{"compound": "bixbyite In2O3", "space_group": "Ia-3", "system": "N on O's site next to Sn on In's site, charge +1, spin 1/2, on the In site with 6 O at a mean 2.18 Å, about C1 symmetry, nucleus: In with 5 O at 2.16 to 2.23 Å and 1 N at 2.17 Å, 2.17 Å from the atom with the most spin", "method": "r2SCAN on HSE06 geometries", "indium-115 quadrupole coupling constant eQV_zz/h [MHz]": -144, "∫(ρ↑ − ρ↓) dV over the atom's Voronoi cell [electrons]": -0.007}
{"compound": "GaAlAs2 (space group P-4m2) in which O replaces 1.56% of the As atoms (3.4×10²⁰ cm⁻³)", "system": "ordered alloy, periodic array of neutral dopants, at the undoped r2SCAN lattice, site symmetry mm2, no spin-orbit coupling", "method": "LAK on r2SCAN geometries", "remark": "not checked against measurements; another form is close in energy, and other methods may prefer it; one dopant per cell can't show mixed charge states", "number of free carriers per dopant atom in the host bands": 0.00}
{"compound": "amorphous In-Ga-Zn oxide (In:Ga:Zn = 2:1:3)", "system": "O atom (bonded to 2 In, 1 Ga and 1 Zn at 1.85 to 2.35 Å), defect-free, quenched sample 4", "method": "LAK on r2SCAN geometries", "remark": "such values missed their lab check; a learned potential made the glass", "NQCC C_Q for ¹⁷O [MHz]": 2.85}
{"compound": "InAlP2", "space_group": "No. 115", "system": "Ir-on-In substitution", "method": "DD-RSH-CAM", "luminescence band width at 300 K for capture of a hole by the defect with charge -1 [eV]": 0.25}
{"compound": "a Si dangling bond (backed by two N and one O) near the interface of Si2N2O on Si(001)", "system": "3.4 Å into the amorphous Si2N2O from interface 2, total charge 0, reaction: Si• + HF → Si-F + H", "method": "r²SCAN", "remark": "one path at one site in one model; the released atom ends up bonded, not free; an end point may not be fully relaxed; more than one step, with one saddle converged; not checked against measurements", "E_TS − E(DB⁰) − E(HF, gas) [eV]": 1.06}
{"compound": "ZrN", "space_group": "Fm-3m", "system": "in biaxial tension in (100), equal strains in the plane, free along its normal", "method": "GGA-PBEsol", "remark": "not checked against measurements; in r2SCAN an instability sets in before the peak", "theoretical biaxial strength at the first true-stress peak [GPa]": 36.4, "nominal equibiaxial strain at the stress maximum [%]": 14}
{"compound": "NiAl", "space_group": "No. 221", "system": "I bound to the Al vacancy, I neighbouring 8 Ni and 6 Al, vacancy creation included, I from HI precursor giving off H2, Al removed to its elemental phase", "method": "RPBE on rescaled r2SCAN geometries", "remark": "not checked against measurements", "E_sol (no ZPE) [eV]": 4.96, "impurity solution energy after r2SCAN zero-point correction [eV]": 4.98}
{"compound": "h-BN", "system": "Al-on-B substitution paired with a C-on-B substitution, at the measured lattice, charge -1, C1 symmetry, atom: the defect's C, with 3 N as neighbours", "method": "r²SCAN", "remark": "the defect's name may not fit its relaxed structure", "highest single-atom vibrational wavenumber with all other atoms frozen [1/cm]": 1277, "Einstein wavenumber along the intermediate principal axis (all other atoms fixed) [1/cm]": 1125, "lowest principal Einstein frequency of the atom with the rest of the lattice held fixed [1/cm]": 647}
{"compound": "the reaction CH3CHCHC* → CH2CHCHC* + H* on Al/Cu-terminated η2-CuAl(001) (axes b < c < a)", "method": "rev-vdW-DF2", "remark": "not checked against measurements", "reaction energy E_rxn, non-interacting separate adsorbates [eV]": 0.03}
{"compound": "Pt", "space_group": "No. 225", "system": "I–vacancy complex, I in 12-fold Pt coordination", "method": "r²SCAN", "remark": "run without spin, though r2SCAN would give the crystal moments; rough, from a coarse k-mesh", "relaxation volume ΔV_rel [Å3]": 8.8}
{"compound": "Te-doped 2H-WS2 (P63/mmc) with 2.08% of S sites substituted (7.7×10²⁰ cm⁻³)", "system": "bulk layered structure, periodically repeated neutral impurities, r2SCAN+rVV10 lattice of the pure host, spin-orbit coupling not included", "method": "r2SCAN on r2SCAN+rVV10 geometries", "remark": "not checked against measurements", "folding-corrected conduction band slope dE/dk relative to the undoped band's, at the energy one electron per dopant would fill up to": 1.02, "fraction of spectral weight remaining in the unfolded conduction band at the one-electron-per-dopant filling level [%]": 97, "Te character of the CB (at E_F for 1 e⁻ per dopant) [%]": 1.1, "percentage contribution of the replaced atom to the undoped conduction band, at the level it would fill to if each dopant gave one electron [%]": 0.5}
{"compound": "RuSi", "space_group": "Pm-3m", "system": "dissolved Mo, rich limits set by the pure elements or spontaneous vacancies, ignoring other compounds", "method": "optB86b-vdW on r2SCAN geometries", "remark": "not checked against measurements; this route is in doubt", "Ru-rich equilibrium activation enthalpy of interstitial diffusion, with its most stable site as the zero of energy [eV]": 8.38, "Si-rich equilibrium activation enthalpy of interstitial diffusion, with its most stable site as the zero of energy [eV]": 8.98}